Simulation summary

## LaFe5P3 [Pnma]
r²SCAN+DMFT at 600 K with a fixed double counting results
DMFT magnetic-ion character of the band-edge states (lesser of the two edge values, 0 if there is no gap or a broad band defines it): 0.00 %

## ZnHfWO6 [Pbcn], start: r²SCAN
GW (G₀W₀@r²SCAN) results
calculated E_gap: 5.30 eV

## cubic MnSc2O4 [Fd-3m, No. 227]
r²SCAN+U results
magnetic moment per atom: 0.00 μB per atom

## Zn2SiO4 [I-42d]
DFT (r2SCAN) results
bulk modulus B: 150 GPa

## Ba3Sr5Si16 [Pm]
hybrid DFT (HSE06) results
calculated min. direct gap: 1.34 eV
calculated band gap with SOC: 1.18 eV

## cubic Cs2CdGe4 [F-43m, No. 216]
r²SCANh results
calculated min. direct gap: 1.62 eV
density ρ: 4.92 g/cm³
decomposition energy (negative if stable): 60 meV per atom

## tetragonal Cs5Se2I [I4/mcm, No. 140]
DFT (r2SCAN) results
shear modulus of elasticity: 6 GPa
E: 14 GPa

## tetragonal Li2VF6 [P4_2/mnm, No. 136]
r²SCAN+U results
shear modulus of elasticity: 34 GPa
E: 85 GPa